{"formula": "alpha-alumina", "case": "nickel at the aluminum position (NiAl), spin state with total moment 2 μB for defect charge -1 and 1 μB for defect charge -2", "xc": "HSE06 hybrid DFT", "remark": "such barriers missed their lab check, and real ones can be far lower", "electron capture barrier Eb (classical, CCD, initial charge state q = -1) [eV]": 0.03, "activation barrier for capture of an electron at charge -1, Marcus model [eV]": 0.03}
{"formula": "gallium arsenide", "case": "gallium–silicon complex (GaAs–SiAs), charge 0, spin 1/2, about C1 symmetry, nucleus: As with 4 Ga at 2.45 to 2.47 Å, 4.04 Å from the atom with the most spin", "xc": "DD-PBE0 on HSE06 geometries", "remark": "sensitive to the k-mesh; the isotropic part lacks core polarization", "⁷⁵As isotropic hfcc [MHz]": 25.4, "⁷⁵As anisotropic hyperfine constant b (A∥ = a + 2b) [MHz]": 22.1}
{"formula": "aluminum nitride", "case": "lithium–zinc complex (LiAl–ZnAl), global-minimum configuration found for each charge state", "xc": "HSE06 hybrid DFT", "remark": "the spin is unsure; its two charges lie on unlike sites or axes; not checked against measurements", "CTL (0/-1) referenced to the valence band edge, cell volume changed hydrostatically by -1.5% [eV]": 0.910, "CTL (0/-1) referenced to the valence band edge, cell volume changed hydrostatically by +1.5% [eV]": 0.912, "defect level E(0/-1) − Ev, (001) biaxial strain of -2% [eV]": 1.091, "defect level E(0/-1) − Ev, (001) biaxial strain of +2% [eV]": 0.745, "(0/-1) charge transition level above the VBM at -1% strain under uniaxial stress along [100], most favorable defect orientation [eV]": 0.937, "(0/-1) charge transition level above the VBM at +1% strain under uniaxial stress along [100], most favorable defect orientation [eV]": 0.862}
{"formula": "nickel monoaluminide", "sg": "Pm-3m, no. 221", "case": "vacancy-mediated migration of osmium, substitutional on the Ni site, paired with V_Ni", "xc": "r2SCAN meta-GGA", "magnetic moment of Os at the transition state [μB]": 0, "relaxation volume ΔV_rel at the transition state [Å³]": 4.6, "shortest Os-Ni interatomic distance at the saddle point [angstrom]": 2.48, "shortest Os-Al interatomic distance at the saddle point [angstrom]": 2.48}
{"formula": "aqueous Hf-O scission with HCl as the etching species (Hf(OH)F2-OHf(OH)3 cluster for HfO2)", "case": "explicit solvation by 3 extra waters, 1 molar etchant in preassociated form, bond from metal to entering group formed first", "xc": "LC-ωPBE-D3(BJ)/SMD//B3LYP-D4", "remark": "this method missed its lab check; includes the metal's uptake of water; the metal may hold too few waters; forms with a further bridge, which can be much lower, were left out", "relative Gibbs energy of the pre-reactive complex (25 °C, separated reactants as zero) [kJ/mol]": -117.8, "activation free energy from the separated reactants to the first transition state (Hf–Cl bond formation) at 25 °C [kJ/mol]": -104.1, "Gibbs free energy of the intermediate (bond intact, new non-water ligand on the metal) relative to the separated reactants at 25 °C [kJ/mol]": -159.0, "ΔG‡(TS2) with respect to the separated reactants for Hf–O bond scission at 25 °C [kJ/mol]": -90.8, "Gibbs free energy of the product complex relative to the separated reactants at 25 °C [kJ/mol]": -111.9}
{"formula": "near-interfacial V_O defect with one H atom added, a-ZrO2 on a-Al2O3", "case": "0.9 Å into the a-Al2O3 from interface 1", "xc": "r2SCAN meta-GGA", "remark": "one site in one model; includes a wider rearrangement of the stack; a lower structure may be missing; the passivant doesn't stay bonded at the defect; a nearby site is lower; a lower state of another sort isn't counted; its depth differs with its charge; not checked against measurements", "reaction energy of passivation with H2 as the atomic reservoir, EF at midgap of amorphous ZrO2 (negative if exothermic) [eV]": 0.09}
{"formula": "gas-phase addition Mo((CH3)3CN)2Cl2 + H2 → MoH((CH3)3CNH)((CH3)3CN)Cl2", "xc": "transition-state theory with Eckart tunneling on ωB97M-V//ωB97X-D3(BJ)", "remark": "not checked against measurements; may be far slower at low pressure", "log10 of the reaction efficiency k/k_coll at 100 °C in the high-pressure limit": -23.0, "log10 of the reaction efficiency k/k_coll at 200 °C in the high-pressure limit": -19.1, "log10 of the reaction efficiency k/k_coll at 300 °C in the high-pressure limit": -16.5, "log10 of the reaction efficiency k/k_coll at 400 °C in the high-pressure limit": -14.6}
{"formula": "aqueous cleavage of the Ge-Ge bond of Ge(OH)2-Ge on an edge of a ten-atom cage cut from germanium and capped with H, as on a (100) face (a cluster model of germanium) by HF2⁻", "case": "1 M etchant, 3 more waters treated explicitly, associative channel", "xc": "r²SCAN-D4/SMD//B3LYP-D4", "remark": "this method missed its lab check; the change with temperature is unreliable; ωB97M-V's barriers for Ge and SiGe are far above those from measured etch rates", "log10 k (Eyring, per bond, k in s⁻¹, 80 °C, 1 M etchant)": -3.2}